Simulation summary

[HSE06+D3] C5H10N2O2 (No. 15): calculated smallest direct gap = 6.894 eV
[HSE06] MgAl2SiO6 (R3): calculated smallest direct gap = 8.028 eV, hole effective mass mh* harmonically averaged over directions = 2.251 m0